compound & symmetry & functional & avg. NN distance at the Li site (2 neighbors) [angstrom] \\
\hline
LiNiO2 & C2/c, no. 15 & r²SCAN & 1.971 \\